Computed values

Crystal, Case, Functional, Remark, Result
a-In–Ga–Zn–O with cation ratio In:Ga:Zn = 10:1:1, "In atom (bonded to 6 O; 2.37 Å from the defect) at interstitial H (charge -1; as a hydroxyl; nearest metals In at 2.4 Å, In at 2.5 Å, In at 2.7 Å, In at 2.9 Å and Ga at 3.2 Å)", r2SCAN, "such values missed their lab check, which had only other elements; a learned potential made the glass; it may ionize in a larger cell; metals trap two of the electrons, and in HSE06 such forms are almost never as stable as charge +1; includes a lasting rearrangement of the glass", quadrupole coupling constant C_Q of ¹¹⁵In -116 MHz; EFG asymmetry parameter η 0.47
amorphous In-Zn oxide (In:Zn = 2:1), "In atom (bonded to 5 O; 2.43 Å from the defect) at an O vacancy (charge +2; the missing O was bonded to 3 In and 1 Zn; nearest metals Zn at 2.1 Å, In at 2.4 Å, In at 2.5 Å, In at 3.0 Å and Zn at 3.7 Å)", HSE06 on r²SCAN geometries, "such values missed their lab check, which had only other elements; a learned potential made the glass; includes a lasting rearrangement of the glass", quadrupole coupling constant C_Q of ¹¹⁵In 317 MHz
amorphous ternary oxide containing indium and zinc in a mole ratio of 1 to 3, "In atom (bonded to 6 O; 3.00 Å from the defect) at interstitial H (charge +1; as a hydroxyl; nearest metals Zn at 2.3 Å, Zn at 2.5 Å, In at 2.8 Å, In at 2.8 Å and In at 3.0 Å)", HSE06 on r²SCAN geometries, "such values missed their lab check, which had only other elements; a learned potential made the glass; includes a lasting rearrangement of the glass", quadrupole coupling constant C_Q of ¹¹⁵In 285 MHz
amorphous ternary oxide containing indium and gallium in a mole ratio of 1 to 1, "In atom (bonded to 6 O at 2.06 to 2.29 Å), defect-free, quenched sample 7", r2SCAN, "such values missed their lab check, which had only other elements; a learned potential made the glass", quadrupole coupling constant C_Q of ¹¹⁵In 72 MHz; EFG asymmetry parameter η 0.58
a-In–Ga–Zn–O with cation ratio In:Ga:Zn = 3:1:1, "In atom (bonded to 5 O; 3.43 Å from the defect) at interstitial H (charge -1; as H on metal; nearest metals Zn at 1.6 Å, In at 1.9 Å, In at 3.0 Å, In at 3.4 Å and In at 3.5 Å)", r2SCAN, "such values missed their lab check, which had only other elements; a learned potential made the glass; usually not the lowest form at this charge", quadrupole coupling constant C_Q of ¹¹⁵In -260 MHz; EFG asymmetry parameter η 0.75
a-In–Ga–Zn–O with cation ratio In:Ga:Zn = 1:4:1, "In atom (bonded to 6 O; 3.27 Å from the defect) at an O vacancy holding two H (charge +2; as one H on metal and a hydroxyl; the missing O was bonded to 1 In, 1 Ga and 2 Zn; nearest metals Zn at 1.9 Å, Zn at 2.0 Å, Ga at 2.2 Å, In at 2.4 Å and Ga at 3.5 Å)", LAK on r²SCAN geometries, "such values missed their lab check, which had only other elements; a learned potential made the glass; the structure isn't a minimum in HSE06; the sign means little, as η is near 1", quadrupole coupling constant C_Q of ¹¹⁵In 238 MHz
amorphous In-Ga oxide (In:Ga = 2:1), "In atom (bonded to 6 O; to 5 O without the defect; 3.84 Å from the defect) at an O vacancy holding one H (charge -1; as H on metal; the missing O was bonded to 1 In and 2 Ga; nearest metals Ga at 1.8 Å, Ga at 2.0 Å, In at 2.4 Å, Ga at 2.8 Å and In at 3.1 Å)", r2SCAN, "such values missed their lab check, which had only other elements; a learned potential made the glass; it may ionize in a larger cell; metals trap two of the electrons, and in HSE06 such forms are almost never as stable as charge +1", quadrupole coupling constant C_Q of ¹¹⁵In 307 MHz; EFG asymmetry parameter η 0.36
amorphous In-Ga-Zn oxide (In:Ga:Zn = 2:3:1), "In atom (bonded to 5 O at 2.07 to 2.17 Å) (the lower in coupling of 2 such), defect-free, quenched sample 5", r2SCAN, "such values missed their lab check, which had only other elements; a learned potential made the glass; the sign means little, as η is near 1", quadrupole coupling constant C_Q of ¹¹⁵In -145 MHz; EFG asymmetry parameter η 0.99
amorphous In-Ga-Zn oxide (In:Ga:Zn = 4:1:1), "In atom (bonded to 5 O; 3.77 Å from the defect) at an O vacancy with one H 2.9 Å away (charge -1; as H on metal; the missing O was bonded to 3 In and 1 Zn; the metals nearest to the vacant site are In at 1.9 Å, In at 2.1 Å, Zn at 2.2 Å, In at 2.2 Å and In at 3.6 Å)", LAK on r²SCAN geometries, "such values missed their lab check, which had only other elements; a learned potential made the glass; it may ionize in a larger cell; metals trap two of the electrons, and in HSE06 such forms are almost never as stable as charge +1; the sign means little, as η is near 1", quadrupole coupling constant C_Q of ¹¹⁵In -184 MHz
amorphous ternary oxide containing indium and gallium in a mole ratio of 1 to 2, "In atom (bonded to 6 O; 3.04 Å from the defect) at an O vacancy with one H 2.7 Å away (charge -1; as H on metal; the missing O was bonded to 1 In and 2 Ga; the metals nearest to the vacant site are Ga at 0.8 Å, In at 2.3 Å, Ga at 2.8 Å, Ga at 3.2 Å and Ga at 3.5 Å)", r2SCAN, "such values missed their lab check, which had only other elements; a learned potential made the glass; metals trap two of the electrons, and in HSE06 such forms are almost never as stable as charge +1; the sign means little, as η is near 1", quadrupole coupling constant C_Q of ¹¹⁵In -287 MHz; EFG asymmetry parameter η 0.90
amorphous In-Ga-Zn oxide (In:Ga:Zn = 3:2:1), "In atom (bonded to 5 O; to 6 O without the defect; 3.81 Å from the defect) at interstitial H (charge -1; as a hydroxyl; nearest metals Ga at 2.3 Å, Zn at 2.6 Å, In at 2.7 Å, Ga at 2.7 Å and Ga at 3.0 Å)", LAK on r²SCAN geometries, "such values missed their lab check, which had only other elements; a learned potential made the glass; it may ionize in a larger cell; metals trap two of the electrons, and in HSE06 such forms are almost never as stable as charge +1", quadrupole coupling constant C_Q of ¹¹⁵In 130 MHz
In₂O₃ in the amorphous phase, "In atom (bonded to 5 O at 2.12 to 2.18 Å) (the higher in coupling of 2 such), defect-free, quenched sample 7", HSE06 on r²SCAN geometries, "such values missed their lab check, which had only other elements; a learned potential made the glass", quadrupole coupling constant C_Q of ¹¹⁵In 401 MHz
amorphous In-Zn oxide (In:Zn = 1:2), "In atom (bonded to 5 O at 2.10 to 2.24 Å), defect-free, quenched sample 4", HSE06 on r²SCAN geometries, "such values missed their lab check, which had only other elements; a learned potential made the glass", quadrupole coupling constant C_Q of ¹¹⁵In -127 MHz
a-In–Ga–Zn–O with cation ratio In:Ga:Zn = 3:1:2, "In atom (bonded to 5 O; 3.59 Å from the defect) at interstitial H (charge -1; as H on metal; nearest metals In at 1.8 Å, Zn at 2.0 Å, Ga at 2.7 Å, In at 2.8 Å and Zn at 2.9 Å)", r2SCAN, "such values missed their lab check, which had only other elements; a learned potential made the glass; usually not the lowest form at this charge; includes a lasting rearrangement of the glass", quadrupole coupling constant C_Q of ¹¹⁵In 136 MHz; EFG asymmetry parameter η 0.65
amorphous ternary oxide containing indium and zinc in a mole ratio of 1 to 5, "In atom (bonded to 6 O at 2.13 to 2.33 Å), defect-free, quenched sample 6", r2SCAN, "such values missed their lab check, which had only other elements; a learned potential made the glass", quadrupole coupling constant C_Q of ¹¹⁵In -165 MHz; EFG asymmetry parameter η 0.17
amorphous ternary oxide containing indium and zinc in a mole ratio of 1 to 1, "In atom (bonded to 6 O; 3.89 Å from the defect) at an O vacancy (charge +2; the missing O was bonded to 1 In and 3 Zn; nearest metals In at 1.9 Å, Zn at 2.2 Å, Zn at 2.6 Å, Zn at 3.0 Å and Zn at 3.3 Å)", LAK on r²SCAN geometries, "such values missed their lab check, which had only other elements; a learned potential made the glass; includes a lasting rearrangement of the glass", quadrupole coupling constant C_Q of ¹¹⁵In 285 MHz